Computed values

formula & case & theory & remark & ²⁷Al Fermi contact coupling A_iso [MHz] & ²⁷Al dipolar hyperfine coupling b (A_∥ = a_iso + 2b) [MHz] \\
\hline
aluminum nitride & hafnium–vacancy defect pair (Hf(Al)–V(Al)), charge -1, spin 1/2, about C1 symmetry, nucleus: Al with 4 N at 1.88 to 1.90 Å, 4.6 Å from the atom with the most spin & r2SCAN on HSE06 geometries & the isotropic part lacks core polarization & 6.30 & 1.17 \\